Computed values

## ZnGaInO$_4$ (#10), In-site Hf complexed with a vacancy on the Zn sublattice (Hf$_\text{In}$–V$_\text{Zn}$), cations ordered, energetically most favourable configuration at each charge
HSE06 results
remark: not checked against measurements
relaxation volume ΔV$_{rel}$ of the -1 charge state, Fermi energy at the valence band edge: -2.2 Å³
defect relaxation volume in charge state -1 at E$_F$ = E$_{CBM}$: -5.9 Å³
slope of defect formation energy vs. (001) biaxial tensile strain, charge state -1, Fermi level at VBM: -93 meV/%
strain coefficient of the formation energy for uniaxial stress along [100], tension positive, charge state q = -1, E$_F$ = VBM: -48 meV/%

## α-cristobalite SiO2(101) with 4.9 single silanols per nm², etch step (*O)3Sn(OH) + HCl(g) → (*O)3SnCl + H2O(g) (HCl replacing OH; Sn in place of the reacting Si atom), 1.63 nm² cell
r2SCAN+rVV10 results
final-state length of the newly formed Sn–Cl bond: 2.28 Å